Simulation summary

Q: What does r2SCAN meta-GGA give for Ga2Pd2Y in I4/mmm?
A: The incompressibility is 109 GPa.

Q: What does HSE06 under pressure (with r2SCAN+rVV10's cells and pressures) give for Ba4K2S5 in P2/m?
A: The derivative of the HSE06 energy gap with respect to ln V is 0.49 eV and the derivative of the minimum direct HSE06 bandgap with respect to ln V is 0.49 eV.

Task: estimate the r2SCAN meta-GGA result for zinc selenite (ZnSeO3) in Pnma.
Answer: formation energy per atom -1.15 eV/atom
Measurements on ZnSeO3 (phase not stated) find a formation enthalpy of -155.9 kcal/mol (298 K).

Q: What does r2SCAN+U give for Fe5NiO8 in C2/m?
A: The largest local moment is 3.95 μ_B, the volume magnetization μ0M is 0.47 T and the E(lowest non-FM order) − E(FM) is -196 meV per magnetic atom.